DFT results

formula & system & theory & remark & ¹⁷O C_Q [MHz] & electric field gradient asymmetry parameter \\
\hline
a-InGaZnO$_{4}$ at a low density of 4.75 g/cm³ & O atom (bonded to 2 In, 1 Ga and 1 Zn; 3.82 Å from the defect) at interstitial H (charge +1; as a hydroxyl; nearest metals Zn at 2.6 Å, In at 2.6 Å, In at 2.7 Å, Ga at 3.3 Å and Ga at 3.6 Å) & r2SCAN meta-GGA & such values missed their lab check; a learned potential made the glass; includes a lasting rearrangement of the glass; the sign means little, as η is near 1 & -2.74 & 0.91 \\